Calculated properties

When Cl/MoSi2(112) (adatom, Si-terminated tetragonal substrate, preadsorbed Si at 16.9 nm⁻²) (cell cross-section 1.24 nm^2) is calculated with rev-vdW-DF2 (remark: the surface itself rearranges; the layer rearranges into a lower form than its reference; the layer has a lower arrangement that the search missed), the shortest bond from adsorbate Cl to surface Si is 2.10 Å.

When adsorbed atomic Cl on Si-terminated CoSi2(111) is calculated with rev-vdW-DF2, the shortest bond from adsorbate Cl to surface Si is 2.21 Å and the shortest bond from adsorbate Cl to surface Co is 2.42 Å.